crystal & space group & system & functional & remark & result \\
\hline
a-InGaZnO (In:Ga:Zn = 1:3:2) & - & Ga atom (bonded to 4 O; 3.24 Å from the defect) at an O vacancy holding one H (charge -1; as H on metal; the missing O was bonded to 1 In, 1 Ga and 1 Zn; nearest metals Zn at 1.5 Å, Ga at 1.6 Å, In at 2.4 Å, Ga at 3.1 Å and Zn at 3.3 Å) & r²SCAN & not checked against measurements; a learned potential made the glass; the structure isn't a minimum in HSE06; metals trap two of the electrons, and in HSE06 such forms are almost never as stable as charge +1; without the cell's charged background, about 0.2 eV higher per unit of positive charge; with the core hole its sign may differ & initial-state Ga 1s binding-energy shift (relative to its element's mean in the defect-free film) -0.29 eV; initial-state Ga 1s binding-energy shift (relative to the same atom without the defect) -0.23 eV \\
substitutional F at the O site in amorphous Ga₂O₃ & - & in place of an O atom that had three Ga nearest neighbors at 1.86, 1.89 and 1.96 Å & HISS & a learned potential made the glass; not checked against measurements; one site in one model; includes a lasting rearrangement of the glass & transition level below conduction band (+1/-1) 0.24 eV \\
the reaction cyclo[CCHCHCH(O)CHCH]* + O* → cyclo[CCCHCH(O)CHCH]* + OH* on Ru(10-15) & - & - & harmonic transition-state theory on RPBE//rev-vdW-DF2 & - & log10 of the forward rate constant in s⁻¹ (200 °C, per site at unit coverages) -3.6; log10 of the forward rate constant in s⁻¹ (300 °C, per site at unit coverages) -0.6; log10 of the forward rate constant in s⁻¹ (400 °C, per site at unit coverages) 1.5; log10 of the backward rate constant in s⁻¹ (300 °C, per site at unit coverages) 2.3 \\
gaseous RhMe(CO)4 & - & name: tetracarbonyl(methyl)rhodium & ωB97M-V//ωB97X-D3(BJ) & not checked against measurements; the ion is at best metastable & adiabatic electron affinity 0.47 eV; anion vertical detachment energy 1.46 eV \\
wurtzite AlN & P63mc & Mg migration by the vacancy mechanism, path: the lowest for long-range travel within one plane, on Al's site, paired with a vacancy of Al, charge -4 & r²SCAN & the pair may not be bound; a rival form or path lies close; not checked against measurements & migration barrier at a hydrostatic volume change of -1.5% 2.335 eV; migration barrier at a hydrostatic volume change of +1.5% 2.416 eV; migration barrier at -2% biaxial strain in the (001) plane 2.221 eV; migration barrier at +2% biaxial strain in the (001) plane 2.547 eV; migration barrier at -1% strain under uniaxial stress along [100] in the most favourable orientation 2.246 eV; migration barrier at +1% strain under uniaxial stress along [100] in the most favourable orientation 2.334 eV \\
hydroxylated (0001) slab of wurtzite ZnO (bridging OH: 5.6 nm⁻²) & - & surface O atom (bonded to Zn, and to Mo of the adsorbate; 0.6 Å above the adsorbate-free surface's top heavy atom) beside the adsorbed product of the step O-H* + MoO2Cl2 → O-MoO2Cl* + HCl, at a coverage of 0.92/nm² & r2SCAN ΔSCF on r2SCAN+rVV10 geometries & its lab check passed, but had no case like this; the slab has an unscreened polarization field; the slab's own field lowers the top's lines by roughly 0.2 eV against the substrate's; the product may have lower forms & core-level O 1s binding energy (from the vacuum level of the adsorbate-free surface, calibrated to one measured line) 533.64 eV; core-level O 1s binding-energy shift (relative to the substrate's own line) 0.37 eV; initial-state part of the O 1s shift (relative to the substrate's own line) 0.40 eV \\
HF₂⁻ attack on cluster-modeled low-k organosilicate (Si(CH₃)₃-OH) in water with Si-O bond rupture & - & 1 M etchant, +3 explicit H2O, direct reaction, no adduct formed & ωB97M-V/SMD//B3LYP-D4 & this method missed its lab check & gas-phase electronic part of the Gibbs energy barrier at 25 °C 10.8 kJ/mol; continuum solvation part of the Gibbs energy barrier at 25 °C 14.7 kJ/mol; zero-point part of the Gibbs energy barrier at 25 °C 4.8 kJ/mol; thermal enthalpy part of the Gibbs energy barrier at 25 °C 3.5 kJ/mol; entropic (-TΔS) part of the Gibbs energy barrier at 25 °C 43.6 kJ/mol \\
Hdmap adsorbed on Si-terminated NiSi2(111) & - & Hdmap: 1-dimethylamino-2-propanol & r2SCAN+rVV10//rev-vdW-DF2 & the same calculation in rev-vdW-DF2 missed its lab check & adsorption energy (negative if bound) -1.23 eV; formation energy (against CH4(g), H2O(g), NH3(g) and H2(g)) 3.85 eV \\